## amorphous SiO₂ surface bearing 4.1 OH groups per nm², MoO2Cl2 adsorbed on a full inhibitor layer of butyl(dimethylamino)dimethylsilane (bound by SiMe2(nBu)(NMe2) + H* → SiC6H15* + C2H7N; 2.1 per nm²), 1.45 nm² supercell, gas pressure 10 Pa
transition-state theory on optB88-vdW//r2SCAN+rVV10 results
remark: not checked against measurements; one patch of a glass that a learned potential made; the slab has a lower form; with estimated vibrations
base-10 logarithm of the equilibrium fractional coverage of the intact adsorbate at 400 °C, without reactions: -8.3

## amorphous Si₃N₄ surface with 4.3 NH₂ nm⁻² and 4.3 NH nm⁻², bis(ethylcyclopentadienyl)ruthenium adsorbed on a full inhibitor layer of butanoic acid (bound by nPrCOOH + NH2* → C4H7O2* + NH3; 4.3 per nm²), less one molecule per cell,, 1.16 nm² supercell, gas pressure 10 Pa
transition-state theory on rev-vdW-DF2//r2SCAN+rVV10 results
remark: not checked against measurements; one patch of a glass that a learned potential made; the slab has a lower form; with estimated vibrations
base-10 logarithm of the equilibrium fractional coverage of the intact adsorbate at 250 °C, without reactions: -8.6